First-principles data

Calculations on Al4PAsSb2 (space group R3m) with PET-MAD-S 1.6 (machine-learned potential) (remark: without LO-TO splitting) yield a maximum zone-center phonon frequency (no LO-TO splitting) of 421 cm^-1.